Simulation summary

trigonal MgI2 (0001)/α-GaGeTe (0001) stack, fit 2 by r2SCAN+rVV10 → work of separation (WoS) 0.183 J/m2, shortest distance across the interface 3.95 Å, interface dipole -0.0855 eV
cubic ZnS (110)/pyrite-type RuTe2 (110) stack by r2SCAN+rVV10 → work of separation (WoS) 0.676 J/m2, shortest distance across the interface 2.52 Å, interface dipole 0.518 eV
cubic Li2Te (111)/monoclinic PbTi3O7 (001) stack by r2SCAN+rVV10 → work of separation (WoS) 0.723 J/m2, shortest distance across the interface 1.86 Å, interface dipole 0.0933 eV
cubic GaN (110)/cubic ScAuSn (110) stack by r2SCAN+rVV10 → work of separation (WoS) 2.19 J/m2, shortest distance across the interface 2.11 Å, interface dipole -0.240 eV
orthorhombic PbO (100)/rhombohedral MgB9N (10-11) stack, fit 2 by r2SCAN+rVV10 → work of separation (WoS) 1.02 J/m2, shortest distance across the interface 1.41 Å, interface dipole -1.05 eV
cubic CaSe (100)/orthorhombic Li2PdO2 (001) stack by r2SCAN+rVV10 → work of separation (WoS) 0.439 J/m2, shortest distance across the interface 2.51 Å, interface dipole 0.674 eV
Fm-3m RbF(100) on Cmc21 Rb2Se3(010) by r2SCAN+rVV10 → work of separation (WoS) 0.318 J/m2, shortest distance across the interface 2.74 Å, interface dipole 0.141 eV
SiC (110) [F-43m]/orthorhombic Si2N2O (110) stack by r2SCAN+rVV10 → work of separation (WoS) 2.32 J/m2, shortest distance across the interface 1.48 Å, interface dipole 0.111 eV
cubic ZnS (110)/orthorhombic Si2N2O (110) stack by r2SCAN+rVV10 → work of separation (WoS) 0.764 J/m2, shortest distance across the interface 1.95 Å, interface dipole -0.782 eV
rock-salt MgO (100)/cubic CaO (100) stack by r2SCAN+rVV10 → work of separation (WoS) 0.487 J/m2, shortest distance across the interface 2.24 Å, interface dipole 0.451 eV
P63mc CdSe(10-10) on I41/amd GdVO4(100) by r2SCAN+rVV10 → work of separation (WoS) 0.318 J/m2, shortest distance across the interface 2.39 Å, interface dipole 0.402 eV
P63mc CdBr2(0001) [4H polytype] on P63/mmc MnTe(10-10) by r2SCAN+rVV10 → work of separation (WoS) 0.177 J/m2, shortest distance across the interface 4.11 Å, interface dipole -0.0207 eV